Within DFT-PBEsol, CaCuIn$_2$ [Cmcm, No. 63] is found to have a bulk modulus B of 59 GPa.
Cu$_2$GeSTe$_3$Zn [Cm, No. 8] was studied in r2SCAN+rVV10, where its bulk modulus B equals 63 GPa.
Cu$_3$S$_3$Tb [R$\bar{3}$, No. 148] was studied in DFT-r2SCAN, where its bulk modulus B equals 85 GPa.
Within r2SCAN+rVV10, AgAl3As2Te2 [P-4m2] is found to have a bulk modulus B of 62 GPa.
Within DFT-r2SCAN, Au$_2$BaS$_2$ [I4$_1$/amd, No. 141] is found to have a bulk modulus B of 39 GPa.
delafossite AgInO2 [R-3m] was studied in r2SCAN+rVV10, where its bulk modulus B equals 132 GPa.
Ni$_4$Si [I4/m, No. 87] was studied in DFT-r2SCAN, where its bulk modulus B equals 238 GPa.
Within DFT-r2SCAN, Sc3RuSi3 [C2/m] is found to have a bulk modulus B of 122 GPa.
silver aluminum telluride [I$\bar{4}$2d, No. 122] was studied in DFT-r2SCAN, where its bulk modulus B equals 47 GPa.
Within DFT-r2SCAN, PbSe2 [Fd-3m] is found to have a bulk modulus B of 25 GPa.
Within r2SCAN+rVV10, Ca$_2$Ga$_2$H$_2$O$_8$Si [I$\bar{4}$2m, No. 121] is found to have a bulk modulus B of 99 GPa.
Within DFT-r2SCAN, O$_4$WZn$_2$ [Imm2, No. 44] is found to have a bulk modulus B of 182 GPa.
BaCu$_3$Ge$_2$ [C2/m, No. 12] was studied in DFT-r2SCAN, where its bulk modulus B equals 55 GPa.
magnesium pyrosulfate [P$\bar{1}$, No. 2] was studied in DFT-r2SCAN, where its bulk modulus B equals 37 GPa.
Within DFT-r2SCAN, YMnIr [Imma] is found to have a bulk modulus B of 128 GPa.
sodium orthothioborate [C2/c, No. 15] was studied in r2SCAN+rVV10, where its bulk modulus B equals 25 GPa.
AgCuZn$_2$ [Fm$\bar{3}$m, No. 225] was studied in DFT-r2SCAN, where its bulk modulus B equals 120 GPa.
Within DFT-r2SCAN, GeLa$_2$Pt [P2$_1$/m, No. 11] is found to have a bulk modulus B of 72 GPa.
Au$_{10}$Bi$_3$Ca$_2$ [R3m, No. 160] was studied in r2SCAN+rVV10, where its bulk modulus B equals 109 GPa.
Within DFT-r2SCAN, AuKNa$_2$O$_2$ [Pnnm, No. 58] is found to have a bulk modulus B of 37 GPa.
Cu$_4$GeO$_4$ [P4$_2$/n, No. 86] was studied in DFT-r2SCAN, where its bulk modulus B equals 87 GPa.
Within DFT-PBEsol, Cu$_3$Li$_2$ [P$\bar{1}$, No. 2] is found to have a bulk modulus B of 75 GPa.
Within DFT-r2SCAN, Ir$_2$OY$_6$ [P2$_1$/c, No. 14] is found to have a bulk modulus B of 76 GPa.
Within r2SCAN+U, Gd$_4$Mo$_4$O$_{11}$ [Pbam, No. 55] is found to have a bulk modulus B of 132 GPa.
Within r2SCAN+rVV10, AlBa$_2$Ge$_2$Li [Ibam, No. 72] is found to have a bulk modulus B of 35 GPa.
Nb3AsTe3 [P63/m] was studied in r2SCAN+rVV10, where its bulk modulus B equals 76 GPa.
Within DFT-PBEsol, barium digermanate [Cmce, No. 64] is found to have a bulk modulus B of 108 GPa.
Within DFT-r2SCAN, KO$_5$Sr$_2$Ta [Immm, No. 71] is found to have a bulk modulus B of 106 GPa.
Within r2SCAN+rVV10, ordered CdTe$_{0.2}$S$_{0.8}$ [I$\bar{4}$m2, No. 119] is found to have a bulk modulus B of 58 GPa.
N$_6$TaZr$_5$ [C2/m, No. 12] was studied in DFT-r2SCAN, where its bulk modulus B equals 277 GPa.
InNi$_2$Ti$_3$ [P4/mmm, No. 123] was studied in DFT-r2SCAN, where its bulk modulus B equals 131 GPa.
CaCu$_6$In$_6$ [Immm, No. 71] was studied in DFT-r2SCAN, where its bulk modulus B equals 90 GPa.